{"formula": "gas-phase DEA channel GeCl3(NH2) + e⁻ → GeCl3⁻ + NH2", "xc": "CCSD(T)//ωB97X-D3(BJ)", "remark": "not checked against measurements", "thermochemical threshold energy at 0 K [eV]": -0.19}
{"formula": "adsorbate-free Si(001)-(2×1)", "case": "reaction H2O(g) → OH* + H* (dissociative adsorption; OH goes to the Si atom and H to the Ge atom) at neighbouring atoms of two dimers in one row (bare Si and bare Ge), 2.36 nm² surface cell", "xc": "RPBE//r2SCAN+rVV10", "remark": "r2SCAN+rVV10 missed its lab check on barriers; the path was followed in a higher electronic state", "transition-state energy (relative to the separated reactants) [eV]": 0.13, "reverse barrier [eV]": 1.42}
{"formula": "MoO(NH2)* dissociation to MoO* + NH2* on β-Mo2N(001) (Mo/N termination)", "xc": "harmonic transition-state theory on optB88-vdW//rev-vdW-DF2", "remark": "the same calculation in rev-vdW-DF2 missed its lab check on barriers", "log10 of the forward rate constant in s⁻¹ (200 °C)": -0.6, "log10 of the forward rate constant in s⁻¹ (300 °C)": 1.8, "log10 of the forward rate constant in s⁻¹ (400 °C)": 3.5, "log10 of the backward rate constant in s⁻¹ (300 °C, per site at unit coverages)": 11.6}
{"formula": "a-InGaZnO (In:Ga:Zn = 1:1:2)", "case": "Ga atom (bonded to 4 O; to 5 O without the defect; 2.46 Å from the defect) at an O vacancy holding one H (charge +1; as H on metal; the missing O was bonded to 1 In, 1 Ga and 2 Zn; nearest metals Zn at 2.0 Å, Zn at 2.0 Å, In at 2.2 Å, Ga at 2.5 Å and Zn at 3.4 Å)", "xc": "r2SCAN", "remark": "such values missed their lab check; a learned potential made the glass", "quadrupole coupling C_Q of ⁷¹Ga [MHz]": -17.3, "field-gradient asymmetry η": 0.57}
{"formula": "Ir", "case": "diffusion of the In_Ir-V_Ir complex, path: the lowest for long-range travel", "xc": "PBEsol", "migration barrier [eV]": 2.95}
{"formula": "a-InGaO (In:Ga = 1:1)", "case": "O atom (neighbours Ga at 1.89 Å (which has 4 O), In at 2.14 Å (6 O), Ga at 2.18 Å (5 O), In at 2.37 Å (6 O); 2.63 Å from the defect) at interstitial H (charge -1; as H on metal; nearest metals Ga at 1.8 Å, In at 2.0 Å, In at 2.7 Å, In at 3.1 Å and In at 3.4 Å)", "xc": "r2SCAN ΔSCF", "remark": "not checked against measurements; a learned potential made the glass; usually not the lowest form at this charge; includes a lasting rearrangement of the glass; without the cell's charged background, about 0.2 eV higher per unit of positive charge", "core-level O 1s binding-energy shift (relative to its element's mean in the defect-free film) [eV]": -0.28}
{"formula": "CH3N adsorbed on NiAl(110) exposing both Al and Ni atoms", "xc": "optB88-vdW//rev-vdW-DF2", "remark": "the same calculation in rev-vdW-DF2 missed its lab check", "formation energy (against CH4(g), NH3(g) and H2(g)) [eV]": 0.41}
{"formula": "HF adsorbed on Mo(110) with an C precoverage of 11.6 nm⁻²", "case": "surface cell area 1.12 nm²", "xc": "optB88-vdW//rev-vdW-DF2", "remark": "the same calculation in rev-vdW-DF2 missed its lab check on clean surfaces; the surface itself rearranges; the layer rearranges into a lower form than its reference; an adsorbed state may be short-lived; the search may have missed a lower arrangement of the layer; may include a further rebuilding of the surface", "adsorption energy (negative if bound) [eV]": -0.55, "change in adsorption energy from the clean surface (positive if weaker) [eV]": -0.23}
{"formula": "model native oxide of W: a-WO3, 4.1 OH nm⁻²", "case": "reaction O-H* + MoCp2H2 → O-MoH(C5H5)2* + H2 (MoCp2H2 = bis(cyclopentadienyl)dihydridomolybdenum), A = 1.46 nm², P = 10 Pa", "xc": "transition-state theory on HSE06-D3(BJ)//r2SCAN+rVV10", "remark": "r2SCAN+rVV10 missed its lab check on sticking probabilities; an upper limit; from a constrained structure, not a true saddle; its electronic state is in doubt; one patch of a glass that a learned potential made; with estimated vibrations", "log10 of the rate constant of the reaction from the adsorbed state in s⁻¹ (250 °C)": -13.2}
{"formula": "self-trapped holes (a peroxide at charge +2) in amorphous In-Zn oxide (In:Zn = 2:1)", "case": "on atoms within a few Å of an O site at the top of the valence band, originally bonded to Zn at 1.88 Å, Zn at 1.90 Å, In at 2.05 Å", "xc": "HSE06 (relaxed in HSE06)", "remark": "a learned potential made the glass; not checked against measurements, and a related check on crystals missed; one site in one model; includes a lasting rearrangement of the glass; a lower form of another sort isn't counted", "transition level below conduction band (+2/+1) [eV]": 0.58, "transition level below conduction band (+1/0) [eV]": 1.54, "transition level above valence band (+2/+1) [eV]": 1.41, "transition level above valence band (+1/0) [eV]": 0.45}
{"formula": "amorphous Si3N4 terminated with 4.3 F atoms and 4.3 NH groups per nm²", "case": "etch step (*N)3SiF + CHF3(g) → (*N)2SiF2 + *N(CHF2) (CHF3 breaking the Si-N back bond), Si center, neighbors before reaction F (1.58 Å), N (1.73 Å), N (1.77 Å) and N (1.80 Å), scission of the 1.73 Å bond, 1.16 nm² cell", "xc": "r2SCAN+rVV10", "remark": "not checked against measurements; one patch of a glass that a learned potential made; one site of one small amorphous model; the surface is metastable, as it has a lower form", "adsorption energy before reaction (negative if bound) [eV]": -0.34, "reaction energy (from the separated reactants to the product, at the best site found) [eV]": -1.04}
{"formula": "Na–In pair (neutral atoms, isolated)", "case": "lowest state found, E_int/Vnn, with Vnn the nuclear repulsion energy", "xc": "scalar-relativistic r2SCAN", "remark": "not checked against measurements", "screening function (0.2 Å apart)": 0.252, "screening function (0.25 Å apart)": 0.194, "screening function (0.3 Å apart)": 0.153, "screening function (0.35 Å apart)": 0.125, "screening function (0.4 Å apart)": 0.102, "screening function (0.45 Å apart)": 0.0831}